Simulation summary

rhombohedral Ge9Si (No. 160) / LDA (remark: without LO-TO splitting) / highest zone-center phonon frequency 399 cm-1